Simulation summary

| Crystal | Symmetry | Functional | Net moment [μB/atom] |
|---|---|---|---|
| Y2Zr2O2N2I3F | P21/m | r2SCAN+rVV10 | 0.00 |